- Zn5SSe2Te2 (space group I-4m2), (100) surface, 8.2 Å film: r2SCAN+D4 calculated energy band gap 2.02 eV